DFT results

At the SevenNet-l3i5 (machine-learned potential) level, ordered Ba0.5Sr1.5Mg2Bi2S (Amm2) shows a B0 of 43 GPa.